Calculated properties

formula  space group  method  result
Li₄MnWO₆  C2  r2SCAN+U  valence-band effective DOS at 300 K 6.7e+20 per cm³; VB1–VB2 splitting in the spin channel of the VBM 0.05 eV; energy offset to the valence-band maximum of the other spin channel 2.06 eV
Nb₂CoSi₂  Immm  r2SCAN  imaginary part of the interband dielectric function at 0.5 eV 46; imaginary part of the interband dielectric function at 0.75 eV 36; imaginary part of the interband dielectric function at 1 eV 28; imaginary part of the interband dielectric function at 1.25 eV 24; imaginary part of the interband dielectric function at 1.5 eV 25; imaginary part of the interband dielectric function at 2 eV 22
Y2CuAl2  C2/m  r2SCAN  width of the energy range where the principal components of Re ε differ in sign 0.00 eV; ⟨ε_2^inter⟩ (800–2500 nm) 38
MoCr₂Pt₈  C2/m  r2SCAN  Mo 4d orbital occupancy per atom 5.1; normalized first moment of the occupied Mo 4d projected density of states about E_F -3.43 eV; Cr 3d orbital occupancy per atom 4.9; normalized first moment of the occupied Cr 3d projected density of states about E_F -2.11 eV; Pt 5d orbital occupancy per atom 8.9; normalized first moment of the occupied Pt 5d projected density of states about E_F -3.77 eV
Rb₂MgH₃F  Immm  r2SCAN  mean atomic volume 17.2 Å³/atom
Rb₃Y₂ScS₆  C2/m  r2SCAN+rVV10  band-gap shift per unit pressure -34.7 meV/GPa; calculated volume deformation potential of the band gap a_V 1.75 eV; calculated change in the smallest direct energy gap per unit volumetric strain 0.53 eV; B 50.4 GPa
La₂Ni₃PdSn₄  P4̄m2  r2SCAN  plasma frequency ω_p 4.28 eV; Fermi-surface rms average of v_F 4.95 ×10⁵ m/s; ρλ 13.8 ×10⁻¹⁶ Ω m²; ħω_p,min 3.69 eV; maximum plasma frequency 4.54 eV; resistivity × MFP along the best axis 12.2 ×10⁻¹⁶ Ω m²
BaCu₂Si₃  Cmcm  r2SCAN  d_NN(Si–Si) 2.29 Å; shortest Cu–Si bond length 2.39 Å; shortest Ba–Si bond length 3.24 Å
YAuGa  P6₃/mmc  r2SCAN  Ga 4p orbital occupancy per atom 2.6; normalized first moment of the occupied Ga 4p projected density of states about E_F -2.62 eV
Cr2O2BrF  Pmm2  r2SCAN+U+rVV10 shifted to the HSE06 gap  a-axis refractive index at 589 nm 2.22; refractive index n_b at 589 nm 2.12; index of refraction along c at a wavelength of 589 nm 2.10
BaCdOSe  P6₃mc  r2SCAN+rVV10  calculated E_gap 2.11 eV
Gd(HF)(BF₄)₂F  P2₁/m  r2SCAN  H 1s orbital occupancy per atom 0.3; barycentre of the filled part of the H 1s band referenced to the valence band edge E_v -5.79 eV; F 2p orbital occupancy per atom 5.5; barycentre of the filled part of the F 2p band referenced to the valence band edge E_v -2.11 eV